First-principles data

Crystal, System, Method, Remark, Result
amorphous form of InGaZnO4, "In atom (bonded to 5 O; 3.81 Å from the defect) at an O vacancy (charge +2; the missing O was bonded to 1 Ga and 2 Zn; nearest metals Zn at 2.0 Å, Zn at 2.0 Å, Ga at 2.6 Å, Ga at 2.9 Å and In at 3.7 Å)", r2SCAN meta-GGA, "not checked against measurements; a learned potential made the glass; includes a lasting rearrangement of the glass; without the cell's charged background, about 0.2 eV higher per unit of positive charge; with the core hole its sign may differ", "initial-state contribution to the In 1s binding energy shift from the average over In atoms in the defect-free film 0.29 eV; In 1s binding energy shift without final-state effects, relative to the same atom in the absence of the defect 0.22 eV"
amorphous SiO2 with 4.1 OH per 100 Å² of surface, "reaction O-H* + Ru(EtCp)2 → O-Ru(EtCp)* + EtCpH (Ru(EtCp)2 = bis(ethylcyclopentadienyl)ruthenium) at a full inhibitor layer of acetylacetone (enol) (bound by Hacac → C5H7O2* + H*; 0.7 per nm²), 1.45 nm² surface unit cell, gas-phase pressure of 10 Pa", transition-state theory on HSE06-D3(BJ)//r²SCAN+rVV10, not checked against measurements; one patch of a glass that a learned potential made; the slab has a lower form; with estimated vibrations, "Arrhenius activation energy referenced to the adsorbed state at 250 °C 2.15 eV; lg(k/s⁻¹) for the reaction starting from the adsorbed state, 250 °C -9.6; lg(k_rev/s⁻¹), T = 250 °C 2.7; Arrhenius activation energy of the gaseous product's desorption step, 250 °C 1.85 eV; log10 k_des (k_des in s⁻¹) for the gaseous product at 250 °C -0.1; log10 of the one-way (forward) rate per site in s⁻¹ at 250 °C, with no reverse reaction -13.8"